monoclinic Zn7S5Se2 [No. 12] was studied in DFT (PBEsol), where its density of states within about 0.4 eV of the Fermi level equals 0.211 states/eV per atom.

Gd2S2Te [I4/mmm] was studied in DFT (PBEsol), where its formation energy equals -1.68 eV/atom.

PdSe [P63mc] was studied in RPA@r2SCAN, where its energy relative to the R-3m structure equals 180.2 meV/atom.

tetragonal TiNbCo4Ag2 [No. 115] was studied in PBEsol+SOC, where its density of states within about 0.2 eV of the Fermi level equals 0.631 states/eV per atom, its largest spin moment on one atom equals 0.331 μB and its largest orbital moment on one atom, in size equals 0.023 μB.